DFT results

Calculations on Ti substituting for V (8-fold site) in V3Ag2 (I4/mmm) (1 in 15) with r2SCAN meta-GGA yield an a of 3.048 angstrom, a c-axis lattice parameter of 16.16 angstrom, a mean distance between the dopant and its 8 nearest neighbours of 2.609 angstrom and a per-atom volume change ΔV/V_0 of 0.832 %.

With r2SCAN meta-GGA, we obtain for Zr2PtSi2Ge (Pmn2_1) an a of 4.033 angstrom, a b-axis lattice constant of 6.566 angstrom, a c-axis lattice parameter of 7.576 angstrom, a crystal density of 8.381 g/cm³, an average nearest-neighbour interatomic distance of 2.572 angstrom and a minimum distance between any two atoms of 2.438 angstrom.

Calculations on HfZr2CN2 (I4/mmm) with r2SCAN meta-GGA yield an a of 3.251 angstrom and a c-axis lattice parameter of 13.88 angstrom.

With r2SCAN meta-GGA, we obtain for WSi4C5 (R3m) an a of 3.090 angstrom and a c-axis lattice parameter of 39.39 angstrom.

With r2SCAN meta-GGA, we obtain for titanium-site tantalum (Ta(Ti)) (6-fold site) in Ti2W2AlC3 (P6_3mc) (x_Ta = 25%) an a of 3.062 angstrom, a c-axis lattice parameter of 23.62 angstrom, a mean distance between the dopant and its 6 nearest neighbours of 2.205 angstrom and a per-atom volume change ΔV/V_0 of 1.790 %.

Calculations on lead-site antimony (Sb(Pb)) (site 2 of 4) in Pb4Cd2SnTe7 (Cm) (1/12 substitution) with DFT (PBEsol) yield an a of 7.715 angstrom, a b-axis lattice constant of 4.439 angstrom, a c-axis lattice parameter of 25.50 angstrom, a mean distance between the dopant and its 6 nearest neighbours of 3.094 angstrom and a per-atom volume change ΔV/V_0 of -0.393 %.

With r2SCAN meta-GGA, we obtain for nitrogen-site oxygen (O(N)) in Hf3Zr3C4N2 (P-3m1) (1/6 substitution) an a of 3.283 angstrom, a c-axis lattice parameter of 16.08 angstrom, a mean distance between the dopant and its 6 nearest neighbours of 2.401 angstrom and a per-atom volume change ΔV/V_0 of 0.149 %.

Calculations on Pt8NaNi23 (P4/mmm) with r2SCAN meta-GGA yield an a of 7.293 angstrom and a c-axis lattice parameter of 7.265 angstrom.

Calculations on tantalum-site silver (Ag(Ta)) in L12 TaRh3 (Pm-3m) (1/8 substitution) with r2SCAN meta-GGA yield an a of 3.867 angstrom, a mean distance between the dopant and its 12 nearest neighbours of 2.770 angstrom and a per-atom volume change ΔV/V_0 of 0.221 %.

Experimentally, InSe (phase not stated) has a density of 5.55 g/cm³. With r2SCAN+D3(BJ), we obtain for InSe (C2/m) an a of 6.979 angstrom, a b-axis lattice constant of 4.031 angstrom, a c-axis lattice parameter of 8.762 angstrom, a crystal density of 5.416 g/cm³, an average nearest-neighbour interatomic distance of 2.646 angstrom and an average nearest-neighbor distance around Se (CN = 3) of 2.646 angstrom.

With DFT (PBEsol), we obtain for Sn3Te2S2 (C2/m) an a of 15.12 angstrom, a b-axis lattice constant of 4.032 angstrom, a c-axis lattice parameter of 6.844 angstrom, a crystal density of 5.647 g/cm³, an average nearest-neighbour interatomic distance of 2.767 angstrom and an angle between the a and c axes of the conventional cell of 107.8 °.

Calculations on ordered Zr0.5Ti0.5N (P-3m1) with r2SCAN meta-GGA yield an a of 3.124 angstrom, a c-axis lattice parameter of 15.30 angstrom, a crystal density of 6.436 g/cm³, an average nearest-neighbour interatomic distance of 2.200 angstrom and a minimum distance between any two atoms of 2.157 angstrom.

With DFT (PBEsol), we obtain for V substituting for Ti in Ti4Ir7Si6 (Im-3m) (1 in 8) an a of 7.844 angstrom, a mean distance between the dopant and its 12 nearest neighbours of 2.782 angstrom and a per-atom volume change ΔV/V_0 of -0.206 %.

Calculations on YInSe3 (P2_1/m) with HSE06 hybrid DFT yield an a of 7.367 angstrom, a b-axis lattice constant of 4.170 angstrom, a c-axis lattice parameter of 10.90 angstrom, a crystal density of 4.679 g/cm³, an average nearest-neighbour interatomic distance of 2.651 angstrom and an angle between the a and c axes of the conventional cell of 110.9 °.

With r2SCAN meta-GGA, we obtain for Al substituting for Pb (site 1 of 2) in MgPb4S5 (C2/m) (1 in 12) an a of 7.041 angstrom, a b-axis lattice constant of 4.000 angstrom, a c-axis lattice parameter of 17.25 angstrom, a mean distance between the dopant and its 6 nearest neighbours of 2.494 angstrom and a per-atom volume change ΔV/V_0 of -2.913 %.

With r2SCAN meta-GGA, we obtain for ruthenium-site gold (Au(Ru)) (next to 8 Al, 2 Co, 1 Ni and 3 Ru) in Ru3CoNi2Al6 (Amm2) (1/6 substitution) an a of 2.960 angstrom, a b-axis lattice constant of 5.969 angstrom, a c-axis lattice parameter of 17.20 angstrom, a mean distance between the dopant and its 14 nearest neighbours of 2.767 angstrom and a per-atom volume change ΔV/V_0 of 1.344 %.

With r2SCAN meta-GGA, we obtain for Mg4RhPd2Au (R-3m) an a of 4.469 angstrom and a c-axis lattice parameter of 21.92 angstrom.

Calculations on RuNi6Zn (P4/mmm) with r2SCAN meta-GGA yield an a of 3.542 angstrom and a c-axis lattice parameter of 7.071 angstrom.

Calculations on Zr3AlO (Cmcm) with r2SCAN meta-GGA yield an a of 3.390 angstrom, a b-axis lattice constant of 11.43 angstrom, a c-axis lattice parameter of 8.902 angstrom, a crystal density of 6.098 g/cm³, an average nearest-neighbour interatomic distance of 2.405 angstrom and an average nearest-neighbor distance around Al (CN = 8) of 2.866 angstrom.

Calculations on MgHfRhGa (F-43m) with r2SCAN meta-GGA yield an a of 6.433 angstrom, a crystal density of 9.367 g/cm³, an average nearest-neighbour interatomic distance of 2.786 angstrom and an average nearest-neighbor distance around Hf (CN = 8) of 2.786 angstrom.

Calculations on Fe3PtAl4 (P4/mmm) with DFT (PBEsol) yield an a of 4.083 angstrom and a c-axis lattice parameter of 5.799 angstrom.

Calculations on bismuth-site germanium (Ge(Bi)) in Bi6TeO12 (R-3) (x_Ge = 8.33%) with HSE06 hybrid DFT yield an a of 10.37 angstrom, a c-axis lattice parameter of 9.532 angstrom and a per-atom volume change ΔV/V_0 of -0.155 %.

With r2SCAN meta-GGA, we obtain for YPdAuAg (I-4m2) an a of 4.234 angstrom, a c-axis lattice parameter of 8.397 angstrom, a crystal density of 11.03 g/cm³, an average nearest-neighbour interatomic distance of 2.981 angstrom and a minimum distance between any two atoms of 2.981 angstrom.

With HSE06 hybrid DFT, we obtain for Li4H4Zn4C4SeO15 (Cm) an a of 11.00 angstrom, a b-axis lattice constant of 6.714 angstrom and a c-axis lattice parameter of 11.07 angstrom.

With r2SCAN meta-GGA, we obtain for scandium-site rhenium (Re(Sc)) in Sc2C (P-3m1) (1/18 substitution) an a of 3.296 angstrom, a c-axis lattice parameter of 5.579 angstrom, a mean distance between the dopant and its 3 nearest neighbours of 2.038 angstrom and a per-atom volume change ΔV/V_0 of -3.033 %.

Calculations on zinc-site indium (In(Zn)) in Mg5Zn4 (I4/mmm) (1/12 substitution) with r2SCAN meta-GGA yield an a of 8.832 angstrom, a c-axis lattice parameter of 4.240 angstrom, a mean distance between the dopant and its 12 nearest neighbours of 2.994 angstrom and a per-atom volume change ΔV/V_0 of 2.424 %.

With r2SCAN meta-GGA, we obtain for tin-site indium (In(Sn)) in CaZnSn (P6_3mc) (1/8 substitution) an a of 4.642 angstrom, a c-axis lattice parameter of 7.605 angstrom, a mean distance between the dopant and its 10 nearest neighbours of 3.085 angstrom and a per-atom volume change ΔV/V_0 of 0.287 %.

With DFT (PBEsol), we obtain for oxygen-site phosphorus (P(O)) (4-fold site) in orthorhombic CaZrO3 (Pnma) (1/24 substitution) an a of 5.716 angstrom, a b-axis lattice constant of 8.279 angstrom, a c-axis lattice parameter of 5.592 angstrom, a mean distance between the dopant and its 4 nearest neighbours of 2.601 angstrom and a per-atom volume change ΔV/V_0 of 3.726 %.

With r2SCAN+D3(BJ), we obtain for orthorhombic SiP2 (Pnma) an a of 10.12 angstrom, a b-axis lattice constant of 3.430 angstrom, a c-axis lattice parameter of 14.04 angstrom, a crystal density of 2.454 g/cm³, an average nearest-neighbour interatomic distance of 2.243 angstrom and a mean interlayer d-spacing of 7.020 angstrom.

With r2SCAN+D3(BJ), we obtain for sulfur-site arsenic (As(S)) (site 4 of 4) in TaW3S8 (Imm2) (1/16 substitution) an a of 3.211 angstrom, a b-axis lattice constant of 24.71 angstrom, a c-axis lattice parameter of 5.567 angstrom, a mean distance between the dopant and its 3 nearest neighbours of 2.556 angstrom and a per-atom volume change ΔV/V_0 of 0.738 %.

Calculations on nickel-site aluminum (Al(Ni)) (next to 6 Cu and 6 Ni) in CoNiCu2 (P3m1) (x_Al = 12.5%) with DFT (PBEsol) yield an a of 2.484 angstrom, a c-axis lattice parameter of 16.33 angstrom, a mean distance between the dopant and its 12 nearest neighbours of 2.505 angstrom and a per-atom volume change ΔV/V_0 of 0.829 %.

With r2SCAN meta-GGA, we obtain for rhodium-site manganese (Mn(Rh)) in InRhF6 (R-3) (1/4 substitution) an a of 5.052 angstrom, a c-axis lattice parameter of 14.18 angstrom, a mean distance between the dopant and its 6 nearest neighbours of 1.934 angstrom and a per-atom volume change ΔV/V_0 of 0.281 %.